YPtCd2 in Fm-3m by r²SCAN => enthalpy of formation -0.51 eV per atom